When TaNbS4 [P2/m] is calculated with HSE06+D3(BJ) (remark: doubtful: it includes the strain energy of another functional's geometry), the formation enthalpy is -1.19 eV atom⁻¹.